First-principles data

| Compound | Symmetry | System | Functional | Result |
|---|---|---|---|---|
| MoNbSi | Pnma | neutral V_Nb, 24-atom cell | r2SCAN+SOC | density of states within about 0.4 eV of the Fermi level 0.570 states/eV per atom |
| Zr4Ni8AlGaSb2 | C2/m | - | PBEsol | density of states within about 0.4 eV of the Fermi level 0.559 states/eV per atom; shear modulus (Hill average) 73.33 GPa; Young's modulus (Hill average) 191.6 GPa; highest zone-centre vibration of the computed cell 342.4 cm⁻¹; energy of mixing from Zr2Ni4GaSb and Zr2Ni4AlSb in the P-3m1 structure -0.235 meV/atom; Poisson's ratio (Hill average) 0.306 |